First-principles data

HfTa$_2$AsP$_2$ (Amm2, no. 38)
functional: r2SCAN meta-GGA
theoretical density: 10.96 g/cm^3
nearest-neighbor distance averaged over all atoms: 2.577 Å
unit-cell edge length a: 3.381 Å
b: 10.30 Å
c-axis lattice parameter: 5.894 Å
average distance from the Hf site to its 6 nearest neighbors: 2.640 Å

LaRhTe (F-43m)
functional: r2SCAN meta-GGA
theoretical density: 8.015 g/cm^3
nearest-neighbor distance averaged over all atoms: 2.918 Å
unit-cell edge length a: 6.740 Å
average distance from the La site to its 4 nearest neighbors: 2.918 Å

B20 manganese silicide, +0.75% (001) biaxial strain
functional: r2SCAN meta-GGA
theoretical density: 5.768 g/cm^3
nearest-neighbor distance averaged over all atoms: 2.326 Å
minimum distance from Si to its nearest neighbors: 2.326 Å
largest Si–ligand distance in the first coordination shell: 2.837 Å
strain perpendicular to the (001) plane: -0.424 %
lab value: unstrained MnSi (P213): density 5.9 g/cm³ (given as specific gravity)

AlCo$_3$W$_2$ (Cmmm, no. 65)
functional: r2SCAN meta-GGA
remark: doubtful: a missing or small moment may come from starting with too little spin, or none
theoretical density: 12.79 g/cm^3
nearest-neighbor distance averaged over all atoms: 2.431 Å
unit-cell edge length a: 4.219 Å
b: 12.99 Å
c-axis lattice parameter: 2.706 Å
average distance from the W site to its 8 nearest neighbors: 2.605 Å

Ga$_2$Au$_3$ (P$\bar{3}$m1, no. 164)
functional: DFT (PBEsol)
theoretical density: 13.19 g/cm^3
unit-cell edge length a: 4.369 Å
c-axis lattice parameter: 5.560 Å
average distance from the Au site to the atoms in its nearest-neighbour shell: 2.907 Å

Pd$_2$MgAs (Fm$\bar{3}$m, no. 225)
functional: r2SCAN meta-GGA
theoretical density: 8.296 g/cm^3
nearest-neighbor distance averaged over all atoms: 2.727 Å
unit-cell edge length a: 6.298 Å
average distance from the As site to its 8 nearest neighbors: 2.727 Å

Sc$_2$GeTe$_4$ (R$\bar{3}$m, no. 166)
functional: r2SCAN+D3(BJ)
theoretical density: 5.161 g/cm^3
nearest-neighbor distance averaged over all atoms: 2.797 Å
unit-cell edge length a: 3.913 Å
c-axis lattice parameter: 48.99 Å
average distance from the Te site to its 3 nearest neighbors: 2.799 Å

Sr2IrRhIn4 (Amm2)
functional: r2SCAN meta-GGA
theoretical density: 7.973 g/cm^3
nearest-neighbor distance averaged over all atoms: 2.848 Å
unit-cell edge length a: 7.948 Å
b: 4.412 Å
c-axis lattice parameter: 11.04 Å
average distance from the Rh site to its 9 nearest neighbors: 2.928 Å

HgMgLiSb (F$\bar{4}$3m, no. 216)
functional: HSE06 hybrid DFT
theoretical density: 6.710 g/cm^3
nearest-neighbor distance averaged over all atoms: 3.052 Å
unit-cell edge length a: 7.047 Å
average distance from the Sb site to its 8 nearest neighbors: 3.052 Å

Zr3MoPd2Si3 (Amm2)
functional: r2SCAN meta-GGA
theoretical density: 7.431 g/cm^3
nearest-neighbor distance averaged over all atoms: 2.609 Å
unit-cell edge length a: 3.718 Å
b: 11.71 Å
c-axis lattice parameter: 6.848 Å
average distance from the Pd site to its 12 nearest neighbors: 2.863 Å

Sc$_3$SiTeSe (Imm2, no. 44)
functional: r2SCAN meta-GGA
theoretical density: 4.601 g/cm^3
nearest-neighbor distance averaged over all atoms: 2.719 Å
mean separation ⟨d⟩ between selenium and its 6 closest neighbors: 2.822 Å
mean separation ⟨d⟩ between tellurium and its 6 closest neighbors: 2.913 Å

Al$_4$ScP$_5$ (I$\bar{4}$, no. 82)
functional: HSE06 hybrid DFT
theoretical density: 2.368 g/cm^3
nearest-neighbor distance averaged over all atoms: 2.392 Å
unit-cell edge length a: 8.791 Å
c-axis lattice parameter: 5.586 Å
average distance from the P site to its 4 nearest neighbors: 2.414 Å